compound & symmetry & method & result \\
\hline
scandium cobalt telluride (Sc7Co2Te2) & Imm2 & r²SCAN & net magnetization 0.00 μ_B/atom \\
Hf4Sn2CN & P-3m1 & r²SCAN & R(450 nm) 51 %; R(550 nm) 48 %; R(633 nm) 49 %; R(650 nm) 50 % \\
CsUPuO6 & Imma & r2SCAN+U & calculated electronic band gap 1.38 eV \\
Sr2Cu2CoO7 & P1 & r2SCAN+U & mean atomic volume 12.6 A^3/atom \\
magnesium molybdenum nitride (Mg3MoN4) & C2/m & GW (G0W0 from r2SCAN) & calculated minimum direct band gap 3.61 eV; spectral weight of the quasiparticle peak at the VBM 0.75; Z_CBM 0.78; calculated fundamental gap including spin–orbit effects 3.14 eV; calculated direct gap Eg,dir with spin-orbit coupling included 3.61 eV \\
thallium silver iridium chloride (TlAg2IrCl6) & R-3 & r2SCAN+rVV10 shifted to the HSE06 gap & photon energy at which the direct absorption coefficient reaches 1 μm⁻¹ 3.52 eV; calculated excess of the optical onset over the energy gap 0.34 eV; photon energy at which the direct absorption coefficient reaches 10 μm⁻¹ 4.80 eV; direct optical absorption coefficient α at λ = 589 nm 0.00 per μm; maximum theoretical PV efficiency for a 0.5-micrometer-thick absorber (direct absorption only) 1.3 % \\
La5As4Se & C2/m & r2SCAN+rVV10 & perceptual lightness L* 63; CIE 1976 a* coordinate 2; CIELAB b* 2; CIE 1976 a,b chroma 2 \\
scandium tin bismuth telluride (Sc4SnBiTe2) & P2/m & r2SCAN+rVV10 & imaginary dielectric function ε2 (interband only) at 0.5 eV 4.9; imaginary dielectric function ε2 (interband only) at 0.75 eV 8.9; imaginary dielectric function ε2 (interband only) at 1 eV 11; imaginary dielectric function ε2 (interband only) at 1.25 eV 12; imaginary dielectric function ε2 (interband only) at 1.5 eV 14; imaginary dielectric function ε2 (interband only) at 2 eV 13 \\